DFT (r2SCAN) run on cubic CeRu₄As₁₂ (space group Im3̄) (remark: without LO-TO splitting) finished: ω_max(Γ) = 265 cm⁻¹
r2SCAN+rVV10 run on meyerhofferite (CaB₃O₃(OH)₅·H₂O) (remark: without LO-TO splitting) finished: ω_max(Γ) = 3748 cm⁻¹
DFT (r2SCAN) run on monoclinic BaTeF₆ (space group C2/m) (remark: has imaginary modes; without LO-TO splitting) finished: ω_max(Γ) = 548 cm⁻¹
r2SCAN+U run on orthorhombic PbMn₂SnO₈ (space group Cmmm) (remark: without LO-TO splitting) finished: ω_max(Γ) = 751 cm⁻¹
r2SCAN+rVV10 run on rhombohedral Cs₄SrSn₃Se₉ (space group R3) (remark: without LO-TO splitting) finished: ω_max(Γ) = 261 cm⁻¹
DFT (r2SCAN) run on orthorhombic MgMnTiS₄ (space group Imma) (remark: without LO-TO splitting) finished: ω_max(Γ) = 370 cm⁻¹
r2SCAN+rVV10 run on monoclinic guanidinium tribromocadmate (space group C2/c) (remark: without LO-TO splitting) finished: ω_max(Γ) = 3643 cm⁻¹
r2SCAN+rVV10 run on monoclinic ZrTeS₂ (space group P2₁/m) (remark: without LO-TO splitting) finished: ω_max(Γ) = 334 cm⁻¹